DFT results

## RhCu2In [P4/mmm]
r2SCAN+D3(BJ)-ATM+SOC results
E_f: -0.19 eV atom⁻¹